| Crystal | Space group | Case | Method | Remark | Result | measured |
|---|---|---|---|---|---|---|
| silicon monotelluride | Cmc2$_{1}$ | two-dimensional structure, thickness 1 layer | r2SCAN+D3(BJ) | - | cleaving energy 0.31 J m-2 | - |
| YRhAu$_{2}$ intermetallic | P4/mmm | neutral yttrium vacancy, 32 atoms per supercell, pure elements as reference | DFT-HSE06 | doubtful: it includes the strain energy of another functional's geometry | E$_{form}$ 4.22 eV | - |
| H$_{6}$CoN$_{2}$Cl$_{2}$ | Imma | neutral chlorine vacancy, supercell of 44 atoms | DFT-PBEsol | - | average outward breathing displacement of the defect's nearest neighbours 0.086 Å; largest atomic shift in the host crystal 0.402 Å | - |
| Ta$_{3}$GeN | Cmcm | neutral tantalum vacancy (17-fold site), 30 atoms per supercell, pure elements as reference | PET-OMAD-S (machine-learned potential) | - | E$_{form}$ 1.61 eV | - |
| UCoAl intermetallic | P$\bar{6}$2m | silicon incorporated on the aluminum sublattice, sublattice concentration 1/9 | DFT-PBEsol | - | electronic density of states near the Fermi level (within about 0.4 eV) 1.576 states/eV per atom; spin polarization near the Fermi level 38.23 %; total spin magnetic moment of the cell 9.511 Bohr magnetons; largest atomic spin magnetic moment 1.113 Bohr magnetons | - |
| yttrium germanide Y$_{2}$Ge | P31m | neutral germanium vacancy (site 2 of 2), supercell of 27 atoms | r2SCAN+SOC | - | electronic density of states near the Fermi level (within about 0.4 eV) 1.147 states/eV per atom | - |
| lanthanum nickel oxide LaNiO$_{3}$ | R$\bar{3}$c | vanadium incorporated on the lanthanum sublattice, sublattice concentration 1/8 | DFT-HSE06 | doubtful: the cell isn't fully relaxed | electronic density of states near the Fermi level (within about 0.4 eV) 0.003 states/eV per atom; total spin magnetic moment of the cell 10 Bohr magnetons; largest atomic spin magnetic moment 1.656 Bohr magnetons | - |
| Mn10Ge3Si3 | P-62m | neutral N interstitial, 32-atom cell, from the pure elements | DFT-r2SCAN | - | E$_{form}$ -0.50 eV | - |
| Mn$_{2}$CoPtNi$_{8}$ intermetallic | P2/m | - | AM05 | - | electronic density of states near the Fermi level (within about 0.4 eV) 1.399 states/eV per atom; spin polarization near the Fermi level -20.38 %; largest atomic spin magnetic moment 3.153 Bohr magnetons | - |
| B-tantalum pentoxide(001) surface | - | 8.0 Å slab | SG4 | - | electron affinity (EA) 5.24 eV | Ta2O5 (phase not stated): electron affinity 3.3 eV |
| MnFe2Ga | Fm-3m | (110) surface, 4.0 Å film | DFT-PBEsol | not the ground state | calculated VBM–CBM gap 0.00 eV | - |
| yttrium scandium gallium nitride Y$_{3}$Sc$_{2}$GaN$_{6}$ | Cm | phosphorus incorporated on the nitrogen sublattice (next to 2 Ga, 3 Sc and 1 Y), sublattice concentration 1/18 | DFT (LDA) | - | calculated largest energy gap near the Fermi level 0.560 eV; calculated E$_{LUMO}$ − E$_{HOMO}$ 0.560 eV | - |
| manganese titanium oxide MnTi$_{2}$O$_{4}$ | I4$_{1}$/amd | neutral hydrogen interstitial, supercell of 28 atoms | DFT-HSE06 | doubtful | total spin magnetic moment of the cell 13 Bohr magnetons; largest atomic spin magnetic moment 4.450 Bohr magnetons | - |
| SbSeCl | P3m1 | two-dimensional structure, 2-layer | PET-MAD-S 1.6+D3(BJ) (machine-learned potential) | - | cleaving energy 0.33 J m-2 | - |
| cadmium gallium hafnium oxide CdGa$_{2}$HfO$_{6}$ | P$\bar{3}$m1 | - | DFT-PBEsol | - | average volume per atom 11.7 Å³/atom | - |
| hafnium zirconium titanium nitride Hf$_{3}$Zr$_{4}$TiN$_{8}$ | R$\bar{3}$m | oxygen incorporated on the nitrogen sublattice (next to 3 Hf and 3 Zr), sublattice concentration 1/16 | DFT-r2SCAN | - | electronic density of states near the Fermi level (within about 0.4 eV) 0.339 states/eV per atom | - |
| Y$_{9}$Cu$_{2}$Pd$_{22}$Au$_{3}$ intermetallic | P1 | distant dopant pair | SG4 | doubtful: it includes the strain energy of another functional's geometry | pair interaction energy E$_{int}$ (negative values indicate attraction) 0.034 eV | - |
| ScNi$_{2}$Zn intermetallic | P4/mmm | (110) surface plane, 8.8 Å slab | DFT-HSE06 | - | calculated VBM–CBM gap 0.00 eV | - |
| LaIrAl$_{6}$ intermetallic | P4/mmm | germanium incorporated on the aluminum sublattice (9-fold site), sublattice concentration 1/24 | r2SCAN+SOC | - | electronic density of states near the Fermi level (within about 0.4 eV) 0.309 states/eV per atom | - |
| Al$_{3}$PAs$_{2}$(100) surface | C2 | 5.9 Å slab | HISS | - | electron affinity (EA) 4.91 eV | - |
| RhSi3As2 | P1 | Ir substituting for Rh (site 1 of 2), 1 in 6 | HSEsol | - | calculated largest energy gap near the Fermi level 0.978 eV; calculated E$_{LUMO}$ − E$_{HOMO}$ 0.978 eV | - |
| CaMg$_{14}$Zr intermetallic | P4/mmm | neutral zirconium on the magnesium site (site 4 of 5), 32 atoms per supercell, pure elements as reference | DFT (LDA) | doubtful: it includes the strain energy of another functional's geometry | E$_{form}$ 0.29 eV | - |
| indium silver gold arsenide In$_{2}$AgAuAs$_{4}$ | P$\bar{1}$ | - | DFT-r2SCAN | - | electronic density of states near the Fermi level (within about 0.4 eV) 0.255 states/eV per atom | - |
| weberite-type Na$_{2}$Te$_{2}$O$_{7}$ | - | - | DFT-PBEsol | - | calculated largest energy gap near the Fermi level 0.926 eV; calculated E$_{LUMO}$ − E$_{HOMO}$ 0.926 eV | - |